1. amorphous In-Ga oxide (In:Ga = 1:1), O atom (bonded to 3 In and 1 Ga; 3.09 Å from the defect) at interstitial H (charge -1; as a hydroxyl; nearest metals Ga at 2.5 Å, In at 2.5 Å, In at 2.7 Å, In at 2.7 Å and In at 2.8 Å): HSE06 on r2SCAN geometries (remark: such values missed their lab check; a learned potential made the glass; it may ionize in a larger cell; metals trap two of the electrons, and in HSE06 such forms are almost never as stable as charge +1; includes a lasting rearrangement of the glass) ¹⁷O QCC (C_Q) 3.75 MHz
2. triclinic ordered GeSe0.25S0.75 (space group P-1), point defect Sb_{S}, an ordered alloy, on the 2i site with 3 Ge neighbours at a mean 2.44 Å: hybrid DFT (HSE06) (remark: may be too deep; a charge may not be stable; not checked against measurements) (+1/0) CTL above the VBM 0.23 eV, donor ionization energy (+1/0) 1.41 eV, acceptor ionization energy (0/-1) 0.43 eV, (0/-1) CTL below the CBM 1.20 eV
3. In at the (11-24)[1-100] symmetric tilt grain boundary in hcp Ru, one solute atom per 0.65 nm²: RPBE (remark: the same calculation in r2SCAN missed its lab check) segregation energy at the preferred site with respect to the substitutional position in bulk Ru (negative = exothermic) -1.26 eV
4. amorphous In-Zn oxide (In:Zn = 1:3), Zn atom (bonded to 5 O; to 4 O without the defect; 2.19 Å from the defect) at an O vacancy (charge +2; the missing O was bonded to 1 In and 2 Zn; nearest metals Zn at 2.2 Å, In at 2.2 Å, Zn at 2.2 Å, Zn at 2.5 Å and Zn at 2.8 Å): LAK on r2SCAN geometries (remark: such values missed their lab check; a learned potential made the glass) ⁶⁷Zn quadrupolar coupling constant C_Q 28.5 MHz
5. NH3 on Rh(211) at an initial Cp coverage of 1.7 nm⁻², 1.78 nm² cell: RPBE//rev-vdW-DF2 (remark: the same calculation in rev-vdW-DF2 missed its lab check on clean surfaces; the search may have missed a lower arrangement of the layer; the clean surface's cell may differ in width) ΔE_ads relative to the clean surface (positive = weaker adsorption) 0.22 eV
6. Co on the Rh site at the coincidence interface between RhAl(110) and O-terminated α-quartz SiO2(0001), one solute atom per 1.25 nm², matched at 10:6 surface cells, rotated by 0°, SiO2 strained by 0.9% and -1.1%: RPBE (remark: not checked against measurements; an idealized interface, with no sites tried inside the SiO2; the partner has distorted) minimum segregation energy over all sites, relative to a substitutional site in bulk RhAl (negative if bound) -1.25 eV
7. amorphous multicomponent oxide with In, Ga and Zn cations in a mole ratio of 5:1:6, O atom (bonded to 2 In and 2 Zn; 3.40 Å from the defect) at an O vacancy (charge +2; the missing O was bonded to 1 In and 3 Zn; nearest metals Zn at 2.2 Å, In at 2.3 Å, Zn at 2.3 Å, Zn at 2.9 Å and Zn at 3.7 Å): HSE06 on r2SCAN geometries (remark: such values missed their lab check; a learned potential made the glass; includes a lasting rearrangement of the glass) ¹⁷O QCC (C_Q) 2.44 MHz
8. amorphous indium gallium oxide with an atomic In:Ga ratio of 1:2, O atom (bonded to 1 In and 2 Ga; 2.91 Å from the defect) at an O vacancy with one H 3.4 Å away (charge +1; as H on metal; the missing O was bonded to 1 In and 3 Ga; the metals nearest to the vacant site are Ga at 1.8 Å, Ga at 2.0 Å, Ga at 2.2 Å, In at 2.7 Å and Ga at 3.3 Å): DFT (r2SCAN) (remark: not checked against measurements; a learned potential made the glass; without the cell's charged background, about 0.2 eV higher per unit of positive charge; with the core hole its sign may differ) O 1s binding energy shift without final-state effects, relative to the O average in the defect-free film 0.08 eV, initial-state ΔBE(O 1s) vs. the same atom without the defect 0.38 eV
9. bare Mo(110), band of the bend of NH bonded to two Mo and N (the higher in wavenumber of 2 such; one mode per cell) at the reacting site after the step N2H4 → NHNH2* + H* (N2H4 dissociates at a bond to H), 1.1 nm² cell: DFT-PBEsol (remark: such values missed their lab check in r2SCAN+rVV10; the product may have lower forms) band position (harmonic approximation) 1280 cm-1
10. cyclo[CCHCH2CH2CHCHCH2CH](ads) on Pt(111): rev-vdW-DF2 net Bader charge of the adsorbate 0.14 e, work-function difference between the surface with and without the adsorbate, one adsorbate per 1.29 nm² -1.33 eV, highest-frequency harmonic mode of the adsorbate 3014 cm-1
11. gaseous BH2(tBu), name: (tert-butyl)borane: G0W0@ωB97X-D3(BJ)//ωB97X-D3(BJ) ionization energy of occupied level 1, counted from the highest, degenerate levels grouped 10.7 eV, ionization energy of occupied level 2, counted from the highest, degenerate levels grouped 11.6 eV, ionization energy of occupied level 3, counted from the highest, degenerate levels grouped 12.0 eV, ionization energy of occupied level 4, counted from the highest, degenerate levels grouped 12.5 eV, ionization energy of occupied level 5, counted from the highest, degenerate levels grouped 13.3 eV, ionization energy of occupied level 6, counted from the highest, degenerate levels grouped 13.9 eV
12. Si, (Na_{i} + Au_{Si}) complex, charge +1, spin 1/2, about Cs symmetry, nucleus: Au with 4 Si at 2.42 to 2.49 Å and 1 Na at 2.68 Å, part of the defect, 2.42 Å from the atom with the most spin: DD-PBE0 on HSE06 geometries (remark: the ground state is unsure) spin density integrated over the atom's Voronoi cell 0.144 electrons
13. InGaZnO4 in the amorphous phase, H atom (neighbours In at 1.74 Å (which has 4 O), In at 1.93 Å (4 O); nearest O at 2.26 and 2.33 Å) at an O vacancy holding one H (charge -1; as H on metal; the missing O was bonded to 3 In; nearest metals In at 1.7 Å, In at 1.8 Å, In at 2.2 Å, Zn at 3.1 Å and In at 3.2 Å): DFT (r2SCAN) (remark: such values missed their lab check, which had only other elements; a learned potential made the glass; it may ionize in a larger cell; metals trap two of the electrons, and in HSE06 such forms are almost never as stable as charge +1) ²H quadrupolar coupling constant (C_Q) 0.080 MHz, asymmetry parameter of the nuclear quadrupole interaction 0.09
14. added helium atom in amorphous Ta36Si14N50, in one cell, at the most stable site, with nearby atoms N 2.48, N 2.52, N 2.54, N 2.55, N 2.57, N 2.59, Si 2.66, Ta 2.68, Ta 2.77, N 2.80, Ta 2.93, Ta 3.16, Ta 3.18, Ta 3.22 Å away: DFT (r2SCAN) (remark: a learned potential made the glass) lowest of the three normal-mode frequencies of helium in a rigid host 307 cm-1, He vibrational frequency (host atoms fixed, middle of three modes) 393 cm-1, He vibrational frequency (frozen host, highest of three modes) 431 cm-1
15. amorphous indium gallium oxide with an atomic In:Ga ratio of 3:1, O atom (neighbours In at 2.03 Å (which has 4 O), In at 2.18 Å (5 O), In at 2.20 Å (5 O); 2.93 Å from the defect) at an O vacancy (charge +1; the missing O was bonded to 2 In and 1 Ga; nearest metals Ga at 1.7 Å, In at 2.3 Å, In at 2.4 Å, In at 3.1 Å and Ga at 3.5 Å): LAK on r2SCAN geometries (remark: not checked against measurements; a learned potential made the glass; this form is never the stable one in HSE06) contact hyperfine parameter for O-17 -37.3 MHz, principal ¹⁷O hyperfine coupling constant of smallest magnitude -26.7 MHz, principal ¹⁷O HFCC (middle in magnitude) -27.0 MHz, principal ¹⁷O HFCC (largest in magnitude) -58.3 MHz
16. pristine AlN (10-10) facet, C atom (bonded to 3 H and Si; one of 6 alike) of intact adsorbed SiMe3(NHSiMe3), coverage 0.59 per nm²: r2SCAN on r2SCAN+rVV10 geometries (remark: at best metastable, as a reacted form is lower) atoms-in-molecules (AIM) charge on C in the ground state -0.74 e, atoms-in-molecules (AIM) charge on C with the core vacancy present and its charge counted -1.41 e, adsorbate Bader electron gain in the core-hole state (overstates charge transfer) 0.13, initial-state C 1s CLS range over like atoms (max − min) 0.66 eV
17. HfO2(-111) (monoclinic, fluorinated, F coverage 18.3 nm⁻²), surface Hf atom (bonded to 4 F and O, and to 2 N of the adsorbate; 0.1 Å below the adsorbate-free surface's top heavy atom) beside intact adsorbed SiH(NMe2)3, coverage 0.76 per nm²: r2SCAN ΔSCF on r2SCAN+rVV10 geometries (remark: its lab check passed, but had no case like this; the surface is metastable, as it has a lower form; a bond of the surface opens; less sure for a transition metal in a compound) XPS chemical shift of Hf 4f7/2 from the substrate component 1.08 eV, initial-state term of ΔE_B(Hf 4f7/2) relative to the substrate line 0.73 eV, core-hole screening contribution to the Hf 4f7/2 BE shift relative to the substrate signal 0.35 eV
18. alpha-quartz SiO2 (space group P3221), (S_{O} + Ge_{Si}) complex, charge +1, spin 1/2, about C1 symmetry, nucleus: Ge with 3 O at 1.70 to 1.72 Å and 1 S at 2.25 Å, part of the defect, 2.25 Å from the atom with the most spin: DD-PBE0 on HSE06 geometries (remark: the isotropic part lacks core polarization) isotropic ⁷³Ge hyperfine constant 10.8 MHz, ⁷³Ge dipolar hyperfine constant T (A∥ = a_iso + 2T) 0.58 MHz
19. diffusion of the Mo vacancy along the (112)[1-10] symmetric tilt grain boundary in C11b MoSi2: DFT-PBEsol (remark: not checked against measurements) E_segr vs the same defect in bulk MoSi2 (<0 = bound) -1.01 eV
20. monoclinic ZrO2 (space group P21/c), point defect Pd_{Zr}, charge +1, spin 1/2, about C1 symmetry, nucleus: O with 3 Zr at 2.03 to 2.18 Å, 2.99 Å from the atom with the most spin: PBEsol on HSE06 geometries (remark: a lower, rearranged state exists) ¹⁷O A_iso -2.25 MHz, electron–nuclear dipolar coupling constant T for ¹⁷O (A∥ = A_iso + 2T) -6.83 MHz, ¹⁷O C_Q -1.13 MHz, spin density integrated over the atom's Voronoi cell 0.043 electrons
21. cubic PtAl2 (space group Fm-3m), fluorite-type structure, in shear on (001) along [110], other stresses relaxed: DFT-PBEsol (remark: not checked against measurements; in r2SCAN an instability sets in before the peak; the crystal gives way abruptly) engineering shear strain at peak shear stress 33.2 %
22. amorphous indium zinc oxide with an atomic In:Zn ratio of 1:1, Zn atom (bonded to 4 O at 1.92 to 2.07 Å), defect-free, quenched sample 5: LAK on r2SCAN geometries (remark: such values missed their lab check; a learned potential made the glass; the sign means little, as η is near 1) ⁶⁷Zn quadrupolar coupling constant C_Q -18.2 MHz
23. tetragonal Al3Zr (space group I4/mmm), freestanding 0.44-nm-thick (101)-oriented thin film, D023 structure, 9 atomic layers, both faces Al-terminated and cut 0.49 Å above the next Al layer, 300 K, current along [010], by projection on atomic spheres: DFT (r2SCAN) (remark: the relaxation wasn't fully converged; magnetic here, unlike the bulk, perhaps spuriously; functionals differ widely on its moments) fraction of the ballistic conductance carried by layer 1 from the top (Al) 4.7 %, fraction of the ballistic conductance carried by layer 2 from the top (Al) 4.0 %, fraction of the ballistic conductance carried by layer 3 from the top (Al) 2.9 %, fraction of the ballistic conductance carried by layer 4 from the top (Zr) 37.1 %, fraction of the ballistic conductance carried by layer 5 from the top (Al) 2.8 %
24. hydroxylated anatase TiO2(001), with 4.7 terminal OH per nm², O atom (in C9H21O6Ti; bonded to C and Ti; accepting an H bond from O; one of 3 alike) of the adsorbed product of the step O-Ti(OiPr)3* + O3 → O-Ti(OiPr)2(OCMe2-OOOH)* (earlier: Ti(OiPr)4 binds at O-H and loses OiPr as iPrOH), coverage 0.78 per nm²: HSE06 ΔSCF on r2SCAN+rVV10 geometries (remark: not checked against measurements; the real surface's full reconstruction is left out; the product may have lower forms) O 1s XPS binding-energy shift w.r.t. O bonded to C and Ti in gas-phase Ti[OCH(CH3)2]4 -0.09 eV
25. beta-Ga2O3 (space group C2/m), F on O's site next to Li on Ga's site, charge 0, spin 1/2, on the Ga site with 4 O at a mean 1.84 Å and the O site with 3 Ga at a mean 1.91 Å, about C1 symmetry, nucleus: Li with 3 O at 1.82 to 1.95 Å and 1 F at 1.93 Å, part of the defect, 1.95 Å from the atom with the most spin: PBEsol on HSE06 geometries a_iso(⁷Li) -2.07 MHz, anisotropic ⁷Li hyperfine constant b (A∥ = a + 2b) 2.00 MHz, quadrupole coupling constant χ(⁷Li) 0.15 MHz, spin density integrated over the atom's Voronoi cell -0.002 electrons
26. V_Si near the Al2O3/Si(001) interface, 4.6 Å into the Si from interface 2, the lower (001) face of Si against Al2O3, at a site bonded to 4 Si: hybrid DFT (HSE06) (remark: one site in one model; this method missed its lab check) thermodynamic transition level ε(+1/0) relative to the Si valence band maximum 0.00 eV, E_C − E_t (+1/0, Si) 1.13 eV, defect level (+1/0) above E_V of a-Al2O3 3.41 eV, trap level (+1/0) below E_C of a-Al2O3 2.03 eV
27. tetragonal SrTiO3, point defect Au_{Ti}, net spin 0 μB at charge -1 and 1 μB at charge -2: DFT (r2SCAN) (remark: one charge is never the lowest (negative U); depends on the cell's size; may include a distortion of the host itself; such values missed their lab check) Franck–Condon energy E_FC in final charge state -1, from the ground-state geometry of initial charge state -2 1.02 eV, Huang–Rhys factor in charge state -1, starting from the geometry of charge state -2 29, effective phonon frequency ħΩ for charge state -1 in the -1/-2 configuration coordinate diagram 28 meV, effective phonon frequency ħΩ for charge state -2 in the -1/-2 configuration coordinate diagram 28 meV, photoluminescence linewidth at 0 K for recombination of a valence-band hole with the defect in charge state -2 0.49 eV
28. reaction Ru(acac)3* → Ru(acac)2* + acac* on Al-terminated RuAl(100) precovered with 22.3 Ru per nm², 1.61 nm² cell, acac: acetylacetonate: rev-vdW-DF2 (remark: this method missed its lab check on clean surfaces' barriers; the barrier may be too high, as the path starts above the reactants' lowest state; the search may have missed a lower arrangement of the layer; the clean surface's value is doubtful; only an estimate, as no saddle converged; it binds differently on the clean surface) TS energy shift, covered minus clean surface, gas-referenced -3.86 eV
29. Ta2N (space group P-3m1), free-standing 2.94 nm thick (0001) film, 18 atomic layers, both faces Ta-terminated and cut 1.26 Å above the next N layer, 300 K, current along [1-100]: DFT (r2SCAN) (remark: not checked against measurements) width-normalised Sharvin conductance G_Sh/W 20.6 G₀/nm, ballistic conductance normalised to cross-sectional area 0.545 ×10¹⁵ S/m², ballistic conductance per unit area relative to bulk 0.771, conductivity relative to bulk at the same constant relaxation time 0.573
30. amorphous Ga-Zn oxide (Ga:Zn = 2:1), Zn atom (bonded to 4 O at 1.94 to 2.04 Å), defect-free, quenched sample 4: r2SCAN with semicore states (remark: such values missed their lab check; a learned potential made the glass) ⁶⁷Zn quadrupolar coupling constant C_Q -17.8 MHz
31. transformation of HCl plus Hf(OH)(OSiH3)3 into SiH3(OH) plus HfCl(OH)(OSiH3)2 under aqueous conditions, undissociated molecules at 1 mol/L in pure water, no explicit solvent: DLPNO-CCSD(T)/CBS//B3LYP-D4 plus ωB97M-V/SMD solvation (remark: checked against only a few measurements) Gibbs free energy of reaction at 25 °C -17.1 kJ/mol
32. clean (001) surface of InAs in the β2(2×4) structure, reaction HCl(g) → Cl* + H* (dissociative adsorption) at the two atoms of one dimer (bare As and bare As), the dimer is a top one, 2.96 nm² cell: r2SCAN+rVV10 (remark: not checked against measurements) E_ads before reaction (negative = bound) -0.35 eV, reaction energy from separated reactants to product 0.50 eV